Calculated properties

a-HfO2 between two TiN(001) contacts, interstitial H (1.6 Å into the amorphous HfO2 from the electrode's outer plane; nearest its centre are H at 0.0 Å, Ti at 1.8 Å and Hf at 2.0 Å) in a stack | PBEsol on r²SCAN geometries (remark: atoms' shifts narrowly missed their lab check; one small model of the interface; the stack has a lower, rebuilt form; includes a wider rearrangement of the stack; atoms move off their sites) | initial-state Ti 2p binding-energy shift caused by the defect (one atom 1.8 Å from the defect's centre): -0.42 eV | initial-state Hf 4f binding-energy shift caused by the defect (one atom 2.0 Å from the defect's centre): 0.42 eV | initial-state O 1s binding-energy shift caused by the defect (one atom 2.0 Å from the defect's centre): -0.29 eV | initial-state Hf 4f binding-energy shift caused by the defect (one atom 2.1 Å from the defect's centre): 0.68 eV | initial-state N 1s binding-energy shift caused by the defect (one atom 2.5 Å from the defect's centre, the lower in value of 2 sorts there): -0.11 eV | initial-state N 1s binding-energy shift caused by the defect (one atom 2.5 Å from the defect's centre, the higher in value of 2 sorts there): 0.00 eV
amorphous SiO2 between TiN(001) electrodes with 1.7 more O per nm², O on N's site (in the electrode's outer plane; nearest its centre are O at 0.0 Å, Ti at 2.1 Å and Ti at 2.2 Å) in a stack | PBEsol on r²SCAN geometries (remark: atoms' shifts narrowly missed their lab check; one small model of the interface) | initial-state Ti 2p binding-energy shift caused by the defect (one atom 2.1 Å from the defect's centre): 0.10 eV | initial-state Ti 2p binding-energy shift caused by the defect (one atom 2.2 Å from the defect's centre, the lower in value of 2 sorts there): 0.01 eV | initial-state Ti 2p binding-energy shift caused by the defect (one atom 2.2 Å from the defect's centre, the higher in value of 2 sorts there): 0.08 eV | initial-state Ti 2p binding-energy shift caused by the defect (mean over 2 atoms 2.3 Å from the defect's centre): 0.06 eV | initial-state N 1s binding-energy shift caused by the defect (mean over 2 atoms 2.9 Å from the defect's centre, the lower in value of 2 sorts there): 0.00 eV | initial-state N 1s binding-energy shift caused by the defect (mean over 3 atoms 2.9 Å from the defect's centre, the higher in value of 2 sorts there): 0.04 eV
orthorhombic Hf0.5Zr0.5O2 between TiN(111) electrodes with 5.6 more O per nm², interstitial F (1.6 Å into the electrode from the electrode's outer plane that the polarization points towards; nearest its centre are F at 0.0 Å, Ti at 2.1 Å and Ti at 2.1 Å) in a stack | PBEsol on r²SCAN geometries (remark: atoms' shifts narrowly missed their lab check; one small model of the interface; the oxide has a head-to-head domain wall; includes a wider rearrangement of the stack; atoms move off their sites; the defect has rebonded away from its first site) | initial-state Ti 2p binding-energy shift caused by the defect (one atom 2.8 Å from the defect's centre): -0.07 eV | initial-state N 1s binding-energy shift caused by the defect (mean over 2 atoms 3.0 Å from the defect's centre, the lower in value of 2 sorts there): 0.06 eV | initial-state N 1s binding-energy shift caused by the defect (one atom 3.0 Å from the defect's centre, the higher in value of 2 sorts there): 0.12 eV | initial-state N 1s binding-energy shift caused by the defect (one atom 3.1 Å from the defect's centre, the lower in value of 2 sorts there): 0.07 eV | initial-state N 1s binding-energy shift caused by the defect (one atom 3.1 Å from the defect's centre, the higher in value of 2 sorts there): 0.20 eV | initial-state Ti 2p binding-energy shift caused by the defect (one atom 3.2 Å from the defect's centre): 0.11 eV